{"formula": "AlOF in the amorphous phase", "case": "ligand transfer F* + SOCl2 → Cl* + SOFCl, which hands Cl to a top Al atom (originally bonded to 4 F and 2 O), 1.39 nm² surface cell", "xc": "rev-vdW-DF2//r²SCAN+rVV10", "remark": "not checked against measurements; includes a rearrangement after desorption; one site of one small amorphous model; the starting site has a lower form", "desorption energy of the gaseous product [eV]": -0.22}
{"formula": "amorphous Si3N4 with 4.3 × 10¹⁴ F/cm² and 4.3 × 10¹⁴ NH/cm²", "case": "etch step (*N)2(*NH)SiF + HF(g) + H2O(g) → (*N)(*NH)SiF2 + *NH + H2O(g) (HF breaking the Si-N back bond (to *N), with H2O as the proton's relay), Si site with initial bond lengths Si-F 1.59 Å and Si-N 1.69, 1.80, 1.84 Å, breaking the 1.80 Å bond, 1.16 nm² cell", "xc": "RPBE//r²SCAN+rVV10", "remark": "not checked against measurements; a better way to the gas may need less; a ligand bridges two atoms, which the equation doesn't show; its edge-sharing tetrahedra may be unusually reactive; one patch of a glass that a learned potential made; one site of one small amorphous model; the surface is metastable, as it has a lower form", "desorption energy of the gaseous product [eV]": 0.17}